formula	space group	system	functional	remark	result
LuNbO4	P2/c	N on O's site, site 4g at 0.26 0.44 0.98	r2SCAN with HSE06 band edges	further charges may be stable	ε(3+/2+) − Ev 1.54 eV; Ec − ε(3+/2+) 3.43 eV; ε(2+/1−) − Ev 1.86 eV; Ec − ε(2+/1−) 3.11 eV
SnSrSi3O9	P-6c2	Sn-site Sb (Sb_Sn)	r2SCAN with HSE06 band edges	-	ε(1+/1−) − Ev 4.23 eV; Ec − ε(1+/1−) 1.50 eV
Ga4SiO8	C2/m	Ga-site Mn (Mn_Ga), site 4i at 0.46 0 0.28	DFT-HSE06	-	ε(2+/1+) − Ev 0.65 eV; Ec − ε(2+/1+) 3.94 eV; ε(1+/0) − Ev 1.47 eV; Ec − ε(1+/0) 3.12 eV; ε(0/1−) − Ev 2.46 eV; Ec − ε(0/1−) 2.14 eV
Li2HPO3·H2O	P2_1/c	O-site Cl (Cl_O), site 4e at 0.26 0.14 0.25	r2SCAN+rVV10 with HSE06 band edges	-	ε(1+/1−) − Ev 3.74 eV; Ec − ε(1+/1−) 4.17 eV